Within dielectric-dependent r2SCAN hybrid on r2SCAN geometries, substitutional Ge on the Si site at the Lomer dislocation core in Si [#227] (Burgers vector 1/2⟨110⟩, line along ⟨110⟩, glide plane (001), core structure: 5/7 ring, one defect per 15.4 Å of line) (remark: the same calculation in r2SCAN missed its lab check; the crystal between the cell's cores is strongly sheared) is found to have a binding energy to the dislocation in charge state 0 (positive = attractive) of 0.20 eV. Within r²SCAN, B_Si at the Si core of the basal-plane 90° Shockley partial dislocation in SiC [#186] (4H polytype, Burgers vector 1/3⟨1-100⟩, line along ⟨11-20⟩, glide plane (0001), core structure: glide set, with the double-period reconstruction, one defect per 12.3 Å of line) (remark: this method missed its lab check in Si) is found to have a dislocation binding energy for a Fermi level 0.48 eV above the valence band maximum, positive if attractive of 2.45 eV and a dislocation binding energy for a Fermi level 2.4 eV above the valence band maximum, positive if attractive of 0.61 eV. Within HSE06 on r2SCAN geometries, Te_As substitutional defect at a 90° Shockley partial with Ga core in GaAs [#216] (Burgers vector 1/6⟨112⟩, line along ⟨110⟩, glide plane (111), core structure: glide set, with the double-period reconstruction, one defect per 16.0 Å of line) (remark: the same calculation in r2SCAN missed its lab check in Si; includes the potential of a charged line, which depends on the cell) is found to have a binding energy to the dislocation in charge state +1 (positive = attractive) of 0.58 eV. Within HSE06 on r2SCAN geometries, C-site B impurity at the 90-degree Shockley partial dislocation in C [#227] (Burgers vector 1/6⟨112⟩, line along ⟨110⟩, glide plane (111), core structure: glide set, with the double-period reconstruction, one defect per 10.1 Å of line) (remark: the same calculation in r2SCAN missed its lab check in Si) is found to have a dislocation binding energy for a Fermi level 0.01 eV above the valence band maximum, positive if attractive of 1.16 eV and a dislocation binding energy for a Fermi level 4.81 eV above the valence band maximum, positive if attractive of 0.92 eV. Within r2SCAN on PBEsol geometries, Sc on Ir's site at the 1/2⟨110⟩ edge dislocation in Ir [Fm-3m] (Burgers vector 1/2⟨110⟩, line along ⟨112⟩, glide plane (111), one defect per 9.4 Å of line) (remark: this method missed its lab check in other metals) is found to have a segregation energy to the dislocation, sign chosen so that positive means attraction of 1.03 eV. Si_Mo at the 71° mixed 1/2⟨111⟩ dislocation in Mo [#229] (Burgers vector b = 1/2⟨111⟩, ξ = ⟨111⟩, glide on (110), linear defect density of 1 per 8.1 Å) was studied in r2SCAN on PBEsol geometries (remark: this method missed its lab check in other metals), where its segregation energy to the dislocation, sign chosen so that positive means attraction equals 1.11 eV. Interstitial fluorine atom at a 90° Shockley partial dislocation in Ge [#227] (Burgers vector 1/6⟨112⟩, line along ⟨110⟩, glide plane (111), core structure: glide set, with the double-period reconstruction, one defect per 16.1 Å of line) was studied in HSE06 on r2SCAN geometries (remark: the same calculation in r2SCAN missed its lab check in Si; an electronic state is unsure), where its binding energy to the dislocation in charge state -1 (positive = attractive) equals 0.63 eV. Within r2SCAN on PBEsol geometries, iron replacing tungsten at the pure edge (1/2)⟨111⟩ dislocation in W [#229] (Burgers vector b = 1/2⟨111⟩, ξ = ⟨112⟩, glide on (110), linear defect density of 1 per 7.7 Å) (remark: this method missed its lab check; relaxed with another moment than this method's) is found to have a segregation energy to the dislocation, sign chosen so that positive means attraction of 1.13 eV. Within r²SCAN, a vacant In site at the perfect dislocation of pure screw character in InP [#216] (Burgers vector 1/2⟨110⟩, line along ⟨110⟩, core structure: glide set, reconstructed with a double period, one defect per 16.7 Å of line) (remark: this method missed its lab check in Si; a neighbour fills the vacancy at the core or in the bulk) is found to have a dislocation binding energy for a Fermi level 0.25 eV above the valence band maximum, positive if attractive of 1.55 eV and a dislocation binding energy for a Fermi level 0.93 eV above the valence band maximum, positive if attractive of 1.60 eV. Within HSE06 on r2SCAN geometries, H on N's site at the threading screw (c-type) dislocation in GaN [P63mc] (Burgers vector [0001], line along [0001], lowest core structure found, one defect per 10.4 Å of line) (remark: the same calculation in r2SCAN missed its lab check in Si) is found to have a dislocation binding energy for a Fermi level 1.36 eV above the valence band maximum, positive if attractive of 4.32 eV and a dislocation binding energy for a Fermi level 3.07 eV above the valence band maximum, positive if attractive of 5.73 eV. Within HSE06 on r2SCAN geometries, Mg on Al's site at the threading edge (a-type) dislocation in AlN [P63mc] (Burgers vector 1/3⟨11-20⟩, line along [0001], glide plane (1-100), core structure: 4 ring, one defect per 10.0 Å of line) (remark: the same calculation in r2SCAN missed its lab check in Si; the clean core has a lower form, which was corrected for) is found to have a dislocation binding energy for a Fermi level 0.5 eV above the valence band maximum, positive if attractive of 2.22 eV and a dislocation binding energy for a Fermi level 3.72 eV above the valence band maximum, positive if attractive of 1.57 eV. Si on Al's site at the 1/2⟨110⟩ 60° dislocation in Al [Fm-3m] (Burgers vector 1/2⟨110⟩, line along ⟨110⟩, glide plane (111), one defect per 8.5 Å of line) was studied in r2SCAN on PBEsol geometries (remark: this method missed its lab check), where its segregation energy to the dislocation, sign chosen so that positive means attraction equals 0.20 eV.